DFT results

NbIrTiAl (F-43m), on the lattice of NbIrCuAl; MN15-L; density of states within about 0.2 eV of the Fermi energy 0.211 states/eV per atom; ⟨v<sub>F</sub>⟩ 3.047 10⁵ m/s; degree of spin polarisation around E<sub>F</sub> 84.38 %; maximum spin magnetic moment on a single atom 1.578 μB
tetragonal SrPd<sub>2</sub>As<sub>2</sub> (I4/mmm, #139); DFT-PBEsol; density of states within about 0.2 eV of the Fermi energy 0.382 states/eV per atom
A15 V<sub>3</sub>Ir, +2.4% biaxial strain parallel to (111); r2SCAN+D3(BJ); density of states within about 0.2 eV of the Fermi energy 0.545 states/eV per atom; strain energy 19.72 meV atom⁻¹; avg. in-plane stress (+ = tension) 9.615 GPa
hexagonal VSe (P6<sub>3</sub>/mmc, #194), -0.8% biaxial strain parallel to (0001); DFT (r2SCAN) (remark: not the ground state); density of states within about 0.2 eV of the Fermi energy 0.085 states/eV per atom; degree of spin polarisation around E<sub>F</sub> 40.87 %; maximum spin magnetic moment on a single atom 2.711 μB; strain energy 1.173 meV atom⁻¹; avg. in-plane stress (+ = tension) -1.243 GPa
rhombohedral BaZnNiGa (R3m, #160); DFT (LDA); density of states within about 0.2 eV of the Fermi energy 0.658 states/eV per atom; ⟨v<sub>F</sub>⟩ 4.191 10⁵ m/s
TiSi2-type TiGe<sub>2</sub>, -1.5% [001] uniaxial strain, lateral dimensions fixed; DFT-PBEsol; density of states within about 0.2 eV of the Fermi energy 0.342 states/eV per atom; strain energy 3.543 meV atom⁻¹; σ (uniaxial, tension positive) -5.233 GPa
monoclinic Ca<sub>2</sub>HfTaN<sub>4</sub> (P2/m, #10); DFT (r2SCAN); density of states within about 0.2 eV of the Fermi energy 0.187 states/eV per atom
TiMoSSe3 (P3m1); DFT (r2SCAN); density of states within about 0.2 eV of the Fermi energy 0.292 states/eV per atom
monoclinic MoTeS<sub>4</sub> (P2/m, #10), +3% biaxial (100) strain at constant perpendicular cell length; DFT (r2SCAN); density of states within about 0.2 eV of the Fermi energy 0.186 states/eV per atom; degree of spin polarisation around E<sub>F</sub> 99.92 %; maximum spin magnetic moment on a single atom 1.780 μB
tetragonal YPdZnGa<sub>2</sub> (I-4m2, #119); r2SCAN+SOC; density of states within about 0.2 eV of the Fermi energy 0.493 states/eV per atom
tetragonal AlRh<sub>2</sub>NiC (P4/mmm, #123); hybrid DFT (HSE06); density of states within about 0.2 eV of the Fermi energy 0.296 states/eV per atom; G<sub>H</sub> 70.22 GPa; modulus of elasticity (Hill average) 192.3 GPa; single-crystal elastic constant C11 453.7 GPa; single-crystal elastic constant C12 171.3 GPa; single-crystal elastic constant C13 149.0 GPa
orthorhombic TiPtZn (Cmcm, #63); rMS-RPBEl; density of states within about 0.2 eV of the Fermi energy 0.455 states/eV per atom
tetragonal YOs<sub>2</sub>Al<sub>2</sub>B (P4/mmm, #123); PBEsol+SOC; density of states within about 0.2 eV of the Fermi energy 0.415 states/eV per atom
HfZr2 (I4/mmm); hybrid DFT (HSE06); density of states within about 0.2 eV of the Fermi energy 1.139 states/eV per atom; ⟨v<sub>F</sub>⟩ 4.180 10⁵ m/s
Y4RuZn3 (P4/mmm); hybrid DFT (HSE06); density of states within about 0.2 eV of the Fermi energy 0.592 states/eV per atom
rhombohedral SrNi<sub>2</sub>Si (R-3m, #166); SCAN+rVV10; density of states within about 0.2 eV of the Fermi energy 0.571 states/eV per atom; ⟨v<sub>F</sub>⟩ 5.153 10⁵ m/s